Computed values

formula & method & remark & log10(k_obs/s⁻¹) under pseudo-first-order conditions, 100 Pa co-reactant, 200 °C & log10(k_obs/s⁻¹) under pseudo-first-order conditions, 100 Pa co-reactant, 300 °C & log10(k_obs/s⁻¹) under pseudo-first-order conditions, 100 Pa co-reactant, 400 °C \\
\hline
gas-phase reaction Te(iPr)2 + NH3 → Te(iPr)(NH2) + C3H8 & transition-state theory on PBE0-D3(BJ) & not checked against measurements; the barrier from the reactants' complex may be much higher & -22.8 & -18.3 & -15.2 \\
gas-phase reaction WF4 + NH3 → WF3(NH2) + HF & transition-state theory on CCSD(T)//PBE0-D3(BJ) & not checked against measurements; the barrier from the reactants' complex may be much higher & -4.6 & -3.3 & -2.3 \\
gas-phase reaction NbCl5 + HF → NbFCl4 + HCl & transition-state theory on PBE0-D3(BJ) & not checked against measurements; the barrier from the reactants' complex may be much higher & 2.5 & 2.6 & 2.7 \\
gas-phase reaction Ir(EtCp)(C2H4)2 + NH3 → Ir(NH2)(C2H4)2 + EtCpH & transition-state theory on ωB97M(2)//PBE0-D3(BJ) & not checked against measurements; the saddle lies below the separated products; the barrier from the reactants' complex may be much higher & -18.8 & -14.4 & -12.0 \\
the gas-phase reaction SeCl2 + NH3 → SeCl(NH2) + HCl & transition-state theory on r²SCAN-D4//PBE0-D3(BJ) & not checked against measurements; the saddle lies below the separated products; the barrier from the reactants' complex may be much higher & 2.6 & 2.6 & 2.6 \\
gas-phase reaction Ta(NMe2)5 + NH3 → Ta(NH2)(NMe2)4 + HNMe2 & transition-state theory on r²SCAN-D4//PBE0-D3(BJ) & not checked against measurements; the barrier from the reactants' complex may be much higher & -0.7 & -0.3 & 0.0 \\
gas-phase reaction MoOBr3 + H2 → Mo(O)HBr2 + HBr & transition-state theory on ωB97M-V//PBE0-D3(BJ) & not checked against measurements & -6.8 & -4.9 & -3.5 \\
gas-phase reaction ZrMe4 + H2S → ZrMe3(SH) + CH4 & transition-state theory on r²SCAN-D4//PBE0-D3(BJ) & not checked against measurements; the barrier from the reactants' complex may be much higher & 2.0 & 2.3 & 2.4 \\